[PBEsol] ReAlPb (space group P4/nmm): formation energy = 0.25 eV/atom
[PBEsol] Na4Ca4As3P (space group P-43m): volume = 26.6 Å³/atom
[MACE-MPA-0 (machine-learned potential)] Mg₄Zn₂GeO₈ (space group I4/mmm): shear modulus (Hill average) = 78.84 GPa, Young's modulus (Hill average) = 198.1 GPa, highest zone-centre vibration of the computed cell = 557.8 cm⁻¹, energy of mixing from Mg6GeO8 and Zn6GeO8 in the Fm-3m structure = -7.265 meV/atom, Poisson's ratio (Hill average) = 0.257, longitudinal speed of sound in a polycrystal = 7.272 km/s
[HSE06] MgAuZn2 (space group I4/mmm): computed band gap = 0.00 eV
[SevenNet-0 (machine-learned potential)] Sn₄S₂SeTe (space group P4mm): formation energy = -0.38 eV/atom
[PBEsol] Sc₃Hf₂ZrP₆ (space group C2/m): computed band gap = 0.00 eV
[MACE-MPA-0 (machine-learned potential)] HfPtAg (space group I4mm): elastic constant C44 = 61.97 GPa, Poisson's ratio (Hill average) = 0.345
[HSE12s] ZrRh2Au (space group P4/mmm), on the lattice of ZrRh2Cu: computed band gap = 0.00 eV
[SevenNet-l3i5 (machine-learned potential)] YCuSnS₃ (space group P2₁/m): bulk modulus = 39 GPa
[HSE06] Ni₂In₂Sb (space group P-3m1), on the lattice of Au2In2Sb: lowest optical phonon at the zone centre (negative if imaginary) = 15.83 cm⁻¹
[TPSS] NbMoV2C2 (space group P4mm): density of states within about 0.4 eV of the Fermi level = 0.608 states/eV per atom
[LDA] Pd₃FeZn₂ (space group P4/mmm), on the lattice of Pd3FeCu2: net magnetic moment = 0.54 μB/atom
[HSE06] WNb₃Si₃Ge (space group Pm): density of states within about 0.2 eV of the Fermi level = 0.362 states/eV per atom
[PBEsol] La2PdCu (space group Amm2): transverse speed of sound in a polycrystal = 1.343 km/s, elastic Debye temperature = 156.1 K
[r2SCAN] Ag2GaBTe4 (space group I-4) (remark: doubtful): mean electronic relative permittivity = 10.18, long-wavelength refractive index (mean over directions) = 3.191
[r2SCAN] PtGaGe (space group F-43m) (remark: doubtful: two programs disagree under PBEsol): electron-phonon coupling constant λ = 0.641
[SevenNet-l3i5 (machine-learned potential)] Zr₂PdIn (space group P4/mmm): bulk modulus = 78 GPa
[HSE06] TaMoIr₂ (space group I-4m2) (remark: without LO-TO splitting): highest zone-center phonon frequency = 204 cm-1
[r²SCAN+SOC] L12 Fe₃Ga (space group Pm-3m), +1.5% shear strain between [001] and [110]: density of states within about 0.2 eV of the Fermi level = 0.406 states/eV per atom, largest spin moment on one atom = 2.553 μB, largest orbital moment on one atom, in size = 0.048 μB; vs measured: unstrained Fe3Ga (Fm-3m): ordered moment 1.5 μB (for Fe, 298 K, site A)
[GFN1-xTB (tight binding)] hcp Ru (space group P6₃/mmc), -1.5% uniaxial strain along [11-20]: lowest optical phonon at the zone centre (negative if imaginary) = 155.3 cm⁻¹
[r2SCAN] ScIn₂AlN₄ (space group Cmmm), at 4.5 GPa: volume = 11.1 Å³/atom
[r2SCAN] HgCd₂TeSe₂ (space group Cm): volume = 31.2 Å³/atom
[PBEsol] ZrNb₃Al₂C₂ (space group P3m1): bulk modulus = 171 GPa
[LDA] CaNi4O8 (space group R-3m), +1.5% biaxial strain in the (0001) plane: density of states within about 0.4 eV of the Fermi level = 0.535 states/eV per atom, spin polarisation near the Fermi level = 19.92 %, largest spin moment on one atom = 1.374 μB